DFT results

| crystal | space group | system | functional | remark | result |
|---|---|---|---|---|---|
| HfF4 (-111) | - | reaction Hf* + 4 F* + CH4(g) → Hf vacancy + HfF3(CH3)(g) + HF(g) at a top Hf atom (originally bonded to 6 F), cell area 1.78 nm² | rev-vdW-DF2//r2SCAN+rVV10 | r2SCAN+rVV10 missed its lab check on which materials etch | overall reaction energy per removed atom 4.55 eV |
| Pca2₁ Hf0.5Zr0.5O2 with 12.5% Al on cation sites, compensated by vacancies on 3.12% of O sites | - | epitaxially strained to the (001) plane of the polar phase at 0% biaxial strain, in its own lowest-energy orientation, single Hf14Zr14Al4O62 SQS | r2SCAN+rVV10 | not checked against measurements; a more distorted form of the stress-free polar phase is lower; the best-oriented polar phase is strongly distorted | energy difference from the polar Pca2_1 film, E − E_film(Pca2_1) 0.0 meV per formula unit |
| third intermediate in the aqueous cleavage of the Si-N bond of SiF3-N(CH3)SiH3 (a cluster model of SiCN) by acid hydrolysis with H3O⁺ | - | 3 further explicit waters, etchant at 1 mol/L, associative path; at this point: adduct | B3LYP-D4/C-PCM | - | Si-N bond distance (bond to the leaving group) 1.954 Å; Si-O bond length (entering group) 1.663 Å; angle between the newly bound group and the leaving group at the reaction center 89 degrees |
| monoclinic HfO2 | P2_1/c, No. 14 | copper interstitial adjacent to hafnium-site scandium (Cu(i)–Sc(Hf)), charge -1, spin 1/2, about C1 symmetry, nucleus: Sc with 7 O at 2.11 to 2.31 Å and 1 Cu at 2.58 Å, part of the defect, 2.58 Å from the atom with the most spin | DFT-HSE06 | not checked against measurements; this charge is never the stable one; the sign means little, as η is near 1 | nuclear quadrupole coupling constant of ⁴⁵Sc 10.5 MHz; ηQ 0.92 |
| H atom transfer from adsorbed CH2CHCHCH to the Al-terminated Ni2Al3(10-11) surface, leaving CHCHCHCH* | - | - | optB88-vdW//rev-vdW-DF2 | not checked against measurements | reaction energy at infinite separation of the adsorbed species 0.24 eV |
| Rh(111)/Pca2_1-Hf0.5Zr0.5O2(111)/Rh(111) junction in short circuit | - | 6 cation planes thick, ordered alloy, fcc Rh strained to fit the film, abrupt single-domain model, polarization counted from cubic fluorite, with 1/2 O removed and 1/2 N added for each outermost cation at its top interface, polarized away from the top interface | HSE06 band edges on the r2SCAN+rVV10 line-up | this method missed its lab check | electron barrier height for polarization directed away from the interface 2.29 eV; Φn (P pointing toward the interface) 2.60 eV; hole Schottky barrier height with polarization pointing away from the interface 3.46 eV; EF − EV at the interface that the polarisation points towards 3.15 eV |
| bare (110) surface of RuO2 | - | ordered monolayer of the phosphonic acid C12H27O3P (R-PO(OH)2 → RPO3H* + H*, R = dodecyl, H* on a surface anion), 1-molecule cell, 2.55 molecules/nm² | rev-vdW-DF2 | not checked against measurements; r2SCAN+rVV10's magnetism here may be an artefact | substrate work function before coating 5.69 eV |
| clean (100) surface of silicon with buckled dimers in a p(2×2) arrangement | - | one impact of a neutral 15 eV Ar atom, 0 K slab, normal-incidence trajectory whose line lies 1.79 Å from one Si at the top and 0.84 Å from another Si 1.4 Å under the top | RPBE on r2SCAN geometries | not checked against measurements; one trajectory, not a mean; too near zero to tell its sign | net impact-induced energy change after slab relaxation, counting departed species at rest and taking the unimpacted slab plus free projectile as zero 0.39 eV |
| α-Al2O3 | R-3c, No. 167 | aluminum-site calcium adjacent to aluminum-site calcium (Ca(Al)–Ca(Al)), lowest formation energy configuration for each q | DFT-HSE06 | not checked against measurements | formation energy relative to the unstrained crystal at -1.5% hydrostatic volume strain, defect charge 0 609 meV; formation energy relative to the unstrained crystal at +1.5% hydrostatic volume strain, defect charge 0 -611 meV; E_form(ε_biax = -2%) − E_form(ε_biax = 0), (001) plane, q = 0 1529 meV; E_form(ε_biax = +2%) − E_form(ε_biax = 0), (001) plane, q = 0 -1525 meV; strain-induced shift in formation energy for the lowest-energy defect orientation, uniaxial stress along [100], -1% strain, q = 0 212 meV; strain-induced shift in formation energy for the lowest-energy defect orientation, uniaxial stress along [100], +1% strain, q = 0 -332 meV |
| B-for-Si substitution at the CSL interface of tetragonal WSi2(110) and TiN(111) (N-terminated) | - | areal solute density 1/0.71 nm⁻², commensurate 4:9 surface cells, θ = 0.2°, ε(TiN) = 1.2%, 0.4% | DFT-r2SCAN | this method missed its lab check; an idealized interface, with no sites tried inside the TiN; the fracture surfaces are metastable | Δ(2γ_int) per solute atom in the Rice-Wang model, solute on the TiN fracture surface (negative = embrittling) -0.38 eV; ΔW_sep/A, solute on the TiN fracture surface -0.09 J/m^2 |
| ferroelectric LiNbO3 | R3c, No. 161 | lithium-site gadolinium (Gd(Li)), dopant-favourable growth limit, (Δμ_Gd, Δμ_Li) = (-4.79, -1.75) eV with respect to the elements | r2SCAN with HSE06 band edges | the guest's 4f shell is frozen; not checked against measurements | formation energy (charge +2, Fermi level at VBM) -6.47 eV; defect formation energy at mid-gap -1.44 eV |
| Ge(100)-(2×1), with one H on each dimer atom | - | C atom (in C2H6In; bonded to 3 H and In; one of 2 alike) of the adsorbed product of the step Ge-H* + InMe3 → Ge-InMe2* + CH4, coverage 0.78 per nm² | r2SCAN ΔSCF on r2SCAN+rVV10 geometries | not checked against measurements; the product may have lower forms | C 1s core-electron binding energy shift (ΔCEBE) from C attached to 3 H and one In in gaseous Me3In -1.11 eV; initial-state part of the C 1s shift relative to C bonded to 3 H and In in gaseous InMe3 0.62 eV; screening part of the carbon 1s chemical shift, ref. C bound to 3 H and In in gaseous TMIn -1.73 eV |
| BH2Br + AlH3 → BH3 + AlH2Br (gas-phase ligand exchange) | - | - | PBE0-D3(BJ)//ωB97X-D3(BJ) | not checked against measurements | enthalpy of reaction at 298 K -69.6 kJ mol⁻¹ |
| bare Co(0001) | - | ordered monolayer of the phosphonic acid C6H6F9O3P (R-PO(OH)2 → RPO3H* + ½ H2, R = 1H,1H,2H,2H-perfluorohexyl), 3.17 molecules per nm², 1 per cell | rev-vdW-DF2 | this kind of calculation missed its lab check | adlayer thickness from the outermost atom of the uncoated surface to that of the adsorbates, disregarding hydrogen 9.7 Å |
| amorphous In-Ga-Zn oxide (In:Ga:Zn = 1:3:6) | - | O atom (bonded to 1 In and 3 Zn; 3.46 Å from the defect) at an O vacancy with one H 2.3 Å away (charge -1; as H on metal; the missing O was bonded to 1 Ga and 3 Zn; the metals nearest to the vacant site are Ga at 1.5 Å, Zn at 1.7 Å, Zn at 1.7 Å, Zn at 2.6 Å and In at 3.4 Å) | DFT-r2SCAN | such values missed their lab check; a learned potential made the glass; metals trap two of the electrons, and in HSE06 such forms are almost never as stable as charge +1 | ¹⁷O quadrupole coupling constant (C_Q) -2.14 MHz; asymmetry parameter η of the electric field gradient tensor 0.35 |
| 3C-GaP | - | vacant phosphorus site adjacent to gallium-site magnesium (Va(P)–Mg(Ga)), charge -3, spin 1/2, about Cs symmetry, nucleus: Ga with 3 P at 2.42 to 2.51 Å and 1 Mg at 2.95 Å, with the most spin, mean of 2 alike | DD-PBE0 on HSE06 geometries | the isotropic part lacks core polarization | ⁶⁹Ga isotropic hyperfine coupling 1777 MHz; ⁶⁹Ga anisotropic hyperfine parameter b (A∥ = a + 2b) 28.3 MHz |
| gaseous Sn(CH3CH(CH3)O)Cl | - | - | ωB97X-D3(BJ) | - | magnitude of the dipole moment 1.73 D |
| monoclinic ordered Sc0.125Al0.875N | Cm, No. 8 | argon interstitial (Ar(i)), chemically ordered alloy | DD-RSH-CAM | the carriers may be the host's own; a lower state may be missing; the guest may have taken a host atom's site; a further charge may be stable; this method missed its lab check | max. stable charge state q 3 e |
| CrF3(01-12) at its fivefold site | - | reaction Cr(acac)* + F* + Sn(acac)2(g) → Cr(acac)2* + SnF(acac)(g) at a top Cr atom (originally bonded to 5 F), cell area 1.27 nm² | HSE06-D3(BJ)//r2SCAN+rVV10 | not checked against measurements; a state may be metastable; crowded by its periodic images | energy change on ligand uptake -0.50 eV |
| the gas-phase ligand exchange AlF3 + In(CH3)3 → Al(CH3)F2 + In(CH3)2F | - | - | collision-limit rate theory on ωB97M-V//ωB97X-D3(BJ) | not checked against measurements; no saddle was found, and the real rate may be far lower; the pair may be trapped as a complex | common logarithm of an upper bound on the second-order rate coefficient in cm³ molecule⁻¹ s⁻¹ at 100 °C in the infinite-pressure limit -15.0; common logarithm of an upper bound on the second-order rate coefficient in cm³ molecule⁻¹ s⁻¹ at 200 °C in the infinite-pressure limit -13.7; common logarithm of an upper bound on the second-order rate coefficient in cm³ molecule⁻¹ s⁻¹ at 300 °C in the infinite-pressure limit -12.9; common logarithm of an upper bound on the second-order rate coefficient in cm³ molecule⁻¹ s⁻¹ at 400 °C in the infinite-pressure limit -12.3 |
| amorphous In-Ga-Zn-O (In:Ga:Zn = 3:1:1) | - | In atom (bonded to 6 O at 2.08 to 2.44 Å), non-defective cell, melt-quench realization 8 | DFT-r2SCAN | such values missed their lab check, which had only other elements; a learned potential made the glass | QCC C_Q for In-115 -135 MHz; asymmetry parameter η of the electric field gradient tensor 0.79 |
| amorphous gallium zinc oxide with an atomic Ga:Zn ratio of 1:2 | - | Zn atom (neighbours O at 1.93, 1.98 and 2.02 Å; H at 1.69 Å; nearest metal Zn at 2.86 Å; 1.69 Å from the defect) at an O vacancy holding one H (charge 0; as H on metal; the missing O was bonded to 1 Ga and 2 Zn; nearest metals Zn at 1.2 Å, Ga at 1.7 Å, Zn at 2.5 Å, Zn at 3.3 Å and Ga at 3.4 Å) | LAK on r2SCAN geometries | a learned potential made the glass; it may ionize in a larger cell; this form is never the stable one in HSE06 | Ns↑ − Ns↓ in the atom's PAW sphere 0.017 electrons; p component of the local spin magnetization in the PAW sphere 0.028 electrons; spin-up minus spin-down d occupation in the atom's PAW sphere 0.013 electrons |
| gas-phase dissociation Cu(nacnac)(SMe2) → Cu(nacnac) + Me2S | - | nacnac: N,N'-dimethyl-2,4-pentanediiminato | r2SCAN-D4//ωB97X-D3(BJ) | not checked against measurements | bond dissociation energy at 0 K 1.16 eV |
| InGaZnO4 | P2/m | Li on Zn's site next to N on O's site, with its cations ordered, on the O site with 2 Ga + 2 Zn neighbours at a mean 2.03 Å, net spin 1 μB at charge +1 and 0 μB at charge 0 | HSE06 + one-dimensional multiphonon theory | one charge is never the lowest (negative U); other routes probably dominate; such values missed their lab check badly, and real capture can be far faster | σn(T = 300 K) for direct multiphonon capture of an electron at a defect of charge +1 1.6e-15 cm²; σn(T = 150 K) for direct multiphonon capture of an electron at a defect of charge +1 3.7e-15 cm²; σn(T = 450 K) for direct multiphonon capture of an electron at a defect of charge +1 8.9e-16 cm²; electron capture coefficient Cn at 300 K by direct multiphonon capture, initial charge state +1 3.6e-08 cm³/s; apparent activation energy for thermally activated electron capture, from σn(T) near 300 K, capture at charge +1 -0.03 eV |
| BN in the cubic F-43m structure with 3.12% of the N atoms replaced by Se (2.7×10²¹ cm⁻³) | - | periodic charge-neutral doping, pristine r2SCAN lattice constants, SOC not included | HSE06 on r2SCAN geometries | not checked against measurements | band velocity at the Fermi surface normalized to the undoped band's (corrected for the dopant array's band folding) 1.02; Bloch character of the unfolded band at the Fermi energy 84 %; Se character of the band at the Fermi surface 6.3 %; contribution of the replaced host atom to the band at the Fermi surface before doping 1.3 % |
| bare monoclinic WO3(001) | - | reaction NH3 → NH2* + H* (dissociative adsorption), 1.08 nm² cell | r2SCAN+rVV10 | the saddle may be that of another motion | ZPE shift of the forward reaction barrier, from the adsorbed state -0.11 eV; zero-point vibrational energy (ZPVE) correction to the TS energy, relative to the separated reactants 0.04 eV |
| In2O3 (amorphous) | - | reaction In-O + CH3OH → In-OCH3 + H-O of one molecule with one In-O bond, at one 2.12 Å In–O bond chosen for a low-energy product, with the attacked In bonded to 6 O and the leaving O bonded to 4 In at 94°, 94° and 115° to the bond | PBE0-D3(BJ) on r2SCAN+rVV10 geometries | the same calculation in r2SCAN+rVV10 missed its lab check on reaction energies; a learned potential made the glass; other bonds change too; the search is unsure in glasses with a metal; the molecule splits at another bond first; the attacked bond doesn't fully break | ΔrE relative to the infinitely separated molecule and glass, negative if exoergic 0.19 eV |
| the reaction Rh(acac)(CO)2* → Rh(acac)(CO)* + CO* on Rh(211) precovered with 11.2 H per nm² | - | 1.78 nm² cell, acac: acetylacetonate | harmonic transition-state theory on RPBE//rev-vdW-DF2 | may be too fast, as any rise to the separated fragments isn't counted | decadic logarithm of the forward rate coefficient in s⁻¹ at 200 °C 11.8; decadic logarithm of the forward rate coefficient in s⁻¹ at 300 °C 12.0; decadic logarithm of the forward rate coefficient in s⁻¹ at 400 °C 12.1; log10 of the probability of reaction per impinging gas molecule at 300 °C, provided the layer does not block it -3.6 |
| α-quartz SiO2(0001) with 9.7 geminal silanols per nm² and an OH-for-Cl exchange density of 6.3 nm⁻² | - | one impact of a neutral 25 eV Ar atom, incidence along the surface normal, impact parameter 1.52 Å with respect to Cl at height 0.7 Å and 1.33 Å with respect to O at depth 2.2 Å, surface temperature 0 K, depth counted downward from the top host atom | r2SCAN molecular dynamics | one trajectory, not a mean | instantaneous penetration depth of the projectile at 39.4 fs -0.39 Å; instantaneous penetration depth of the projectile at 46.9 fs 0.13 Å; instantaneous penetration depth of the projectile at 57.4 fs 0.74 Å; instantaneous penetration depth of the projectile at 99.4 fs 1.89 Å; instantaneous penetration depth of the projectile at 259.9 fs 1.23 Å; instantaneous penetration depth of the projectile at 393.4 fs -0.69 Å |
| Y on Ta's site in amorphous Ta4N | - | mean over sites | PBEsol on r2SCAN geometries | not checked against measurements; a learned potential made the glass | ΔE_sub, reference: bulk Y, bulk Ta 1.15 eV |
| Pd2Si | P-62m | Cl migration by the interstitial mechanism, on the way Cl takes a site of Pd and pushes that atom out | DFT-r2SCAN | not checked against measurements; the whole cell distorts at a saddle, so it may depend much on the cell's size; the small cell strains the saddle, raising its energy; the barrier within one plane is at rougher settings; one hop wasn't confirmed by a DFT saddle, so a barrier may be higher; a lower path may have been missed | activation energy for migration in the (001) plane neglecting zero-point energy 2.11 eV; Em in the (001) plane (incl. ZPE) 2.11 eV |
| monolayer of MoS2 | - | one impact of a neutral 75 eV Ar atom, incident along the normal, aimed at a point 0.1 Å from the highest atom, which is S, on a line that passes 0.10 Å from S at the top and 1.73 Å from Mo 1.6 Å below the top, slab at 0 K, at the moment of the greatest force on the projectile | r2SCAN+rVV10 on r2SCAN geometries | not checked against measurements; one trajectory, not a mean | potential energy V (zero for the slab at rest with the projectile far away) 34.27 eV |